DFT results

Compound & System & Method & Remark & Result \\
\hline
NH2/NH-terminated amorphous Si3N4 (4.3 NH2/nm², 4.3 NH/nm²) & reaction Ru(chd)(CO)3 → Ru(chd)(CO)2* + CO (Ru(chd)(CO)3 = tricarbonyl(1,3-cyclohexadiene)ruthenium) at a full inhibitor layer of acetylacetone (enol) (bound by Hacac + NH2* → C5H7O2* + NH3; 3.4 per nm²), 1.16 nm² periodic slab, gas held at 10 Pa & transition-state theory on rev-vdW-DF2//r2SCAN+rVV10 & not checked against measurements; from a constrained structure, not a true saddle; its edge-sharing tetrahedra may be unusually reactive; one patch of a glass that a learned potential made; the final products' energy is unknown; the slab has a lower form; with estimated vibrations & log10 of the net rate per site in s⁻¹, ignoring competing reactions (150 °C) -62.7; log10 of the net rate per site in s⁻¹, ignoring competing reactions (250 °C) -50.8; log10 of the net rate per site in s⁻¹, ignoring competing reactions (350 °C) -42.8 \\
methylated amorphous SiO2 with 2.8 Si-CH3/nm² and 1.4 OH/nm² (model of SiOCH) & reaction O-[C3H9Si]* + CoCp2 → O-Co(C5H5)* + [C3H9Si]C5H5 (CoCp2 = bis(cyclopentadienyl)cobalt) at a full inhibitor layer of (dimethylamino)trimethylsilane (bound by SiMe3(NMe2) + H* → SiC3H9* + C2H7N; 0.7 per nm²), 1.45 nm² periodic slab, gas held at 10 Pa & transition-state theory on optB88-vdW//r2SCAN+rVV10 & not checked against measurements; a higher saddle may lie on the way; from a constrained structure, not a true saddle; its electronic state is in doubt; one patch of a glass that a learned potential made; the slab may have a lower form; with estimated vibrations & log10 of the net rate per site in s⁻¹, ignoring competing reactions (150 °C) -24.3; log10 of the net rate per site in s⁻¹, ignoring competing reactions (250 °C) -19.7; log10 of the net rate per site in s⁻¹, ignoring competing reactions (350 °C) -16.5 \\
clean W(110) surface & reaction Mo(CO)6 → Mo(CO)5* + CO* at a full inhibitor layer of (dimethylamino)trimethylsilane (bound by SiMe3(NMe2) → SiC5H14N* + ½ H2; 2.0 per nm²), 1.48 nm² periodic slab, gas held at 10 Pa & transition-state theory on rev-vdW-DF2//r2SCAN+rVV10 & not checked against measurements; from a constrained structure, not a true saddle; the inhibitors move aside, over an unknown barrier; the rate leaves out the wait in a deeper state, so may be far too fast; the top may be a constrained point on the way into the layer; with estimated vibrations & log10 of the net rate per site in s⁻¹, ignoring competing reactions (150 °C) -0.2; log10 of the net rate per site in s⁻¹, ignoring competing reactions (250 °C) -0.6; log10 of the net rate per site in s⁻¹, ignoring competing reactions (350 °C) -0.8 \\
a-Al2O3 slab with 7.2 surface OH per nm² & reaction OH* + APTES → C9H22NO3Si* + H2O (APTES = (3-aminopropyl)triethoxysilane), 1.11 nm² periodic slab, gas held at 10 Pa & transition-state theory on rev-vdW-DF2//r2SCAN+rVV10 & this method missed its lab check on sticking probabilities; a lower path may exist; crowded by its periodic images; one patch of a glass that a learned potential made; the slab has a lower form; with estimated vibrations & log10 of the net rate per site in s⁻¹, ignoring competing reactions (150 °C) -5.5; log10 of the net rate per site in s⁻¹, ignoring competing reactions (250 °C) -2.2; log10 of the net rate per site in s⁻¹, ignoring competing reactions (350 °C) -1.3; log10 of the net rate per site in s⁻¹, ignoring competing reactions (450 °C) -1.8 \\
bare Mo(110) & reaction [CH3O3S]* + MoCl5 → Cl* + [CH3O3S]MoCl4* at a full inhibitor layer of methanesulfonic acid (bound by MeSO3H → CH3SO3* + ½ H2; 5.9 per nm²), less one molecule per cell,, 1.54 nm² cell, gas at 10 Pa & transition-state theory on optB88-vdW//r2SCAN+rVV10 & not checked against measurements; each molecule is taken to wait as the bound ion; from a constrained structure, not a true saddle; the adsorbed precursor is ionized, so this holds only at about one per cell; the product can fall back, so it assumes a further step that takes 1 s; the reference layer relaxed to a lower form; the top may be a constrained point on the way into the layer; with estimated vibrations & log10 of the net rate per site in s⁻¹, ignoring competing reactions (250 °C) -11.3; log10 of the net rate per site in s⁻¹, ignoring competing reactions (400 °C) -9.1; log10 of the net rate per site in s⁻¹, ignoring competing reactions (550 °C) -7.7 \\
clean Cu(111) surface & reaction [C8H17S]* + HfCl4 → Cl* + [C8H17S]HfCl3 at a full inhibitor layer of 1-octanethiol (bound by OctSH → C8H17S* + ½ H2; 6.1 per nm²), less one molecule per cell,, 1.48 nm² periodic slab, gas held at 10 Pa & transition-state theory on rev-vdW-DF2//r2SCAN+rVV10 & not checked against measurements; from a constrained structure, not a true saddle; the products lie above the transition state; the separated products may be too high; the top may be a constrained point on the way into the layer; with estimated vibrations & log10 of the net rate per site in s⁻¹, ignoring competing reactions (150 °C) -14.7; log10 of the net rate per site in s⁻¹, ignoring competing reactions (250 °C) -12.0; log10 of the net rate per site in s⁻¹, ignoring competing reactions (350 °C) -10.2 \\
clean Ru(0001) surface & reaction Hf(NMe2)4 → C8H23HfN4* + H* (by C-H scission; Hf(NMe2)4 = tetrakis(dimethylamido)hafnium) at a full inhibitor layer of ethanol (bound by EtOH → C2H5O* + ½ H2; 5.7 per nm²), 1.57 nm² periodic slab, gas held at 10 Pa & transition-state theory on optB88-vdW//r2SCAN+rVV10 & not checked against measurements; assumes that the H is carried off; the inhibitors move aside, over an unknown barrier; with estimated vibrations & log10 of the net rate per site in s⁻¹, ignoring competing reactions (150 °C) -16.8; log10 of the net rate per site in s⁻¹, ignoring competing reactions (250 °C) -14.9; log10 of the net rate per site in s⁻¹, ignoring competing reactions (350 °C) -13.6 \\
amorphous HfO2 with 6.7 OH per nm² & reaction [C6H5S]* + Hf(NMe2)4 → NMe2* + [C6H5S]Hf(NMe2)3 (Hf(NMe2)4 = tetrakis(dimethylamido)hafnium) at a full inhibitor layer of benzenethiol (bound by PhSH + OH* → C6H5S* + H2O; 4.2 per nm²), 1.19 nm² cell, gas at 10 Pa & transition-state theory on HSE06-D3(BJ)//r2SCAN+rVV10 & not checked against measurements; from a constrained structure, not a true saddle; one patch of a glass that a learned potential made; with estimated vibrations & log10 of the net rate per site in s⁻¹, ignoring competing reactions (150 °C) -29.3; log10 of the net rate per site in s⁻¹, ignoring competing reactions (250 °C) -25.2; log10 of the net rate per site in s⁻¹, ignoring competing reactions (350 °C) -22.4 \\